Computed values

r²SCAN run on Ag2GaAl6 [C2/m], (100) surface, 16.9 Å film finished: work function = 4.13 eV